Computed values

Ti2Rh5Al [Pbam]
functional: DFT-PBEsol
net magnetic moment: 0.00 μB/atom

monoclinic CrGa15O48Si16 [Cm]
functional: DFT (r2SCAN)
remark: the magnetic order is undecided
net magnetic moment: 0.04 μB/atom

UCl4F [I4/m]
functional: r2SCAN+rVV10
net magnetic moment: 0.00 μB/atom

tetragonal cesium rubidium sulfide (CsRbS) [P4/nmm]
functional: r2SCAN+rVV10
net magnetic moment: 0.00 μB/atom

tetragonal copper gallium oxide (CuGa2O4) [I4_1/amd]
functional: r2SCAN+rVV10
net magnetic moment: 0.00 μB/atom

orthorhombic europium telluride (Eu2Te5) [Cmcm]
functional: r2SCAN+rVV10
remark: the magnetic order is undecided
net magnetic moment: 0.92 μB/atom

orthorhombic Gd-Pd compound Gd3Pd2 [Pbam]
functional: DFT (r2SCAN)
remark: the magnetic order is undecided
net magnetic moment: 0.00 μB/atom

trigonal C2Sb2Ti3V [P3m1]
functional: DFT (r2SCAN)
net magnetic moment: 0.00 μB/atom

orthorhombic bismuth tantalum oxide (BiTa3O9) [Pnma]
functional: DFT (r2SCAN)
net magnetic moment: 0.00 μB/atom

orthorhombic cobalt platinum oxide (CoPt3O6) [Cmmm]
functional: r2SCAN+U+rVV10
net magnetic moment: 0.00 μB/atom

α-Bi2O11Ti4
functional: hybrid DFT (HSE06)
net magnetic moment: 0.00 μB/atom

cubic praseodymium nickel silicide (Pr3Ni6Si2) [Im-3m]
functional: DFT (r2SCAN)
remark: 4f moments left out
net magnetic moment: 0.00 μB/atom